Calculated properties

Formula & Symmetry & System & Functional & Remark & Result \\
\hline
clean Ag(111) single-crystal surface & - & ordered monolayer of the thiol C18H38S (R-SH → RS* + ½ H2, R = octadecyl), 4.63 molecules per nm², 1 per cell & BEEF-vdW on rev-vdW-DF2 geometries & not checked against measurements & bare-surface work function Φ0 4.65 eV \\
Te⁻ formation from gaseous Te(OH) by electron attachment with loss of neutral OH & - & - & B2GP-PLYP-D3(BJ)//ωB97X-D3(BJ) & not checked against measurements & 0 K thermochemical threshold energy 0.74 eV \\
Ti3Pt5 & Ibam & r2SCAN structure, axes a < c < b & LAK & - & vF (Fermi-surface average) 2.90 ×10⁵ m/s \\
H-transfer step from adsorbed Ru(CH3) to the Ru(0001) surface, Ru(CH3)* → Ru(CH2)* + H* & - & - & r2SCAN+rVV10//rev-vdW-DF2 & the same calculation in rev-vdW-DF2 missed its lab check & barrier height from the adsorbed reactant to the transition state 0.49 eV \\
wurtzite AlN with 8.33% Lu on the cation sublattice & - & (0001) film at 0% biaxial strain, one quasi-random Al44Lu4N48 cell, lowest unconstrained path found for polarization reversal in 48 formula units & DFT-LDA & not checked against measurements & ΔEsw (switching barrier) 79.9 meV per formula unit \\
low-density a-InGaZnO4 (ρ = 5.24 g/cm³) & - & In atom (neighbours O at 2.10, 2.14, 2.16, 2.21, 2.32 and 2.33 Å; nearest metal In at 3.09 Å; 4.49 Å from the defect) at an O vacancy holding two H (charge +1; as two H on metals; the missing O was bonded to 2 In and 2 Zn; nearest metals In at 2.0 Å, In at 2.2 Å, Zn at 2.2 Å, Zn at 2.3 Å and Ga at 3.4 Å) & HSE06 on r2SCAN geometries & a learned potential made the glass; this method's Ga and In couplings were 30 to 70% too small in two measured radicals; the isotropic part lacks core polarization; this form is never the stable one in HSE06 & ¹¹⁵In isotropic hyperfine coupling constant -53.7 MHz; smallest-magnitude eigenvalue of the In-115 hyperfine matrix -46.1 MHz; ¹¹⁵In A-tensor principal value (middle by absolute value) -56.9 MHz; ¹¹⁵In A-tensor principal value (largest by absolute value) -58.1 MHz \\
amorphous Si4O5N2 network & - & reaction Si-O + H2O → Si-OH + H-O of one molecule with one Si-O bond, at one 1.65 Å bond picked for a low transition state, with the attacked Si bonded to 2 O and 2 N, and the leaving O to 2 Si at an angle of 91° to the bond & r2SCAN+rVV10 & not checked against measurements; a learned potential made the glass & E(pre-reaction complex) − E(empty glass) − E(free molecule) -0.32 eV \\
Si-doped t-ZrO2 (P42/nmc, 6.25% Si on cation sites) & - & stress-free, one quasi-random Zr30Si2O64 cell & r2SCAN+rVV10 & not checked against measurements & one third of the trace of the optical dielectric tensor 4.98 \\
MoCl5 on amorphous SiO2 with fluorine at 4.1 per nm² & - & coverage 0.69 per nm², intact & rev-vdW-DF2//r2SCAN+rVV10 & not checked against measurements; one small patch, and a learned potential made the glass; the surface is metastable, as it has a lower form & adsorption energy E_ads (negative = exothermic) -0.53 eV \\
fluorinated wurtzite ZnO(10-10), with 11.9 F per nm² & - & reaction Zn* + F* + HBr(g) → ZnBr* + HF(g) at a top Zn atom (originally bonded to 4 F and 1 O), 1.34 nm² cell & rev-vdW-DF2//r2SCAN+rVV10 & not checked against measurements; the surface is metastable, as it has a lower form & energy change on ligand uptake -0.72 eV \\
reaction Ru(acac)3* + H* → Ru(acac)2* + Hacac* on Ru/Si-terminated CsCl-type RuSi(110) & - & Hacac: acetylacetone (enol), acac: acetylacetonate & RPBE//rev-vdW-DF2 & this method puts whole depositions too far uphill & ΔE_rxn (species adsorbed separately) -0.92 eV \\
conversion of adsorbed CH2CHCCH and adsorbed oxygen into adsorbed CHCHCCH and adsorbed OH on Ir(211) & - & - & harmonic transition-state theory on optB88-vdW//rev-vdW-DF2 & the same calculation in rev-vdW-DF2 missed its lab check on barriers & log10 of the forward rate constant in s⁻¹ at 200 °C, per site at unit coverages -1.5; log10 of the forward rate constant in s⁻¹ at 300 °C, per site at unit coverages 1.1; log10 of the forward rate constant in s⁻¹ at 400 °C, per site at unit coverages 2.9; lg(k_rev/s⁻¹) at 300 °C, site-normalised, unit coverages 2.2 \\